{"compound": "WMoVSe₆", "space_group": "No. 8", "method": "r2SCAN+D3(BJ)", "mean interlayer distance [Å]": 6.431}
{"compound": "Zr₂TiSe₃Te₃", "space_group": "No. 8", "method": "r2SCAN+D3(BJ)", "mean interlayer distance [Å]": 6.509}
{"compound": "NbFeS5", "space_group": "P21/m", "method": "rVV10", "mean interlayer distance [Å]": 7.990}
{"compound": "In₃Ga₅Se₄S₄", "space_group": "No. 6", "method": "r2SCAN+D3(BJ)", "mean interlayer distance [Å]": 8.139}
{"compound": "Hf₃TiSe₈", "space_group": "No. 10", "method": "HSE06+D3", "mean interlayer distance [Å]": 6.291}
{"compound": "TaMo₂S₆", "space_group": "No. 8", "method": "r2SCAN+D3(BJ)", "mean interlayer distance [Å]": 6.027}
{"compound": "Bi5SbSe3Te6", "space_group": "Cm", "method": "r2SCAN+D3(BJ)", "mean interlayer distance [Å]": 10.35}
{"compound": "Hf₃Ti₂S₄Se₆", "space_group": "No. 8", "method": "r2SCAN+D3(BJ)", "mean interlayer distance [Å]": 6.031}
{"compound": "Sn₃S₄Se₂", "space_group": "No. 12", "method": "r2SCAN+D3(BJ)", "mean interlayer distance [Å]": 6.071}
{"compound": "Ta7Se12", "space_group": "C2/m", "method": "r2SCAN+D3(BJ)", "mean interlayer distance [Å]": 12.95}
{"compound": "ZrSnTe₄", "space_group": "No. 10", "method": "r2SCAN+D3(BJ)", "mean interlayer distance [Å]": 6.679}
{"compound": "SnGeS₂Se₂", "space_group": "No. 11", "method": "r2SCAN+rVV10", "mean interlayer distance [Å]": 6.052}
{"compound": "Hf₂Sn₃S₉Se", "space_group": "No. 8", "method": "r2SCAN+D3(BJ)", "mean interlayer distance [Å]": 5.983}
{"compound": "RuSe₂", "space_group": "No. 12", "method": "r2SCAN+D3(BJ)", "mean interlayer distance [Å]": 5.767}
{"compound": "VPdTe₄", "space_group": "No. 8", "method": "rVV10", "mean interlayer distance [Å]": 6.243}
{"compound": "VPt₂S₃Se₃", "space_group": "No. 8", "method": "r2SCAN+D3(BJ)", "mean interlayer distance [Å]": 5.569}
{"compound": "RhBr₃", "space_group": "No. 12", "method": "HSE06+D3", "mean interlayer distance [Å]": 6.220}
{"compound": "Bi2In2Sb2Te9", "space_group": "Cm", "method": "r2SCAN+D3(BJ)", "mean interlayer distance [Å]": 10.34}
{"compound": "ZnMoF₆", "space_group": "No. 12", "method": "r2SCAN+rVV10", "mean interlayer distance [Å]": 4.055}
{"compound": "TaSnSSe₃", "space_group": "No. 6", "method": "r2SCAN+D3(BJ)", "mean interlayer distance [Å]": 6.021}
{"compound": "BiSF", "space_group": "P3m1", "system": "sheet, 2 layers", "method": "r2SCAN+D3(BJ)", "remark": "doubtful", "mean interlayer distance [Å]": 4.820}
{"compound": "ZrPt₂S₂Se₄", "space_group": "No. 8", "method": "HSE06+D3", "mean interlayer distance [Å]": 5.887}
{"compound": "NiS2", "space_group": "P21/c", "method": "r2SCAN+rVV10", "mean interlayer distance [Å]": 3.553}
{"compound": "tolbachite (CuCl2)", "space_group": "C2/m", "method": "r2SCAN+D3(BJ)", "mean interlayer distance [Å]": 5.697}
{"compound": "Pd₂SeS₃", "space_group": "No. 7", "method": "r2SCAN+rVV10", "mean interlayer distance [Å]": 7.619}
{"compound": "In₃Ga₃STe₅", "space_group": "No. 8", "method": "r2SCAN+D3(BJ)", "mean interlayer distance [Å]": 7.559}
{"compound": "LiScI₄", "space_group": "No. 12", "method": "HSE06+D3", "mean interlayer distance [Å]": 7.012}
{"compound": "Ge₂SbS₃", "space_group": "No. 11", "method": "r2SCAN+rVV10", "mean interlayer distance [Å]": 6.089}
{"compound": "InGa₃Se₄", "space_group": "No. 10", "method": "HSE06+D3", "mean interlayer distance [Å]": 8.330}
{"compound": "HfTiSnS₆", "space_group": "No. 8", "method": "r2SCAN+D3(BJ)", "mean interlayer distance [Å]": 5.871}
{"compound": "MnSn₂O₂Cl₂", "space_group": "No. 12", "method": "r2SCAN+rVV10", "remark": "not the ground state", "mean interlayer distance [Å]": 6.478}
{"compound": "Pt₃SeS₅", "space_group": "No. 8", "method": "HSE06+D3", "mean interlayer distance [Å]": 5.189}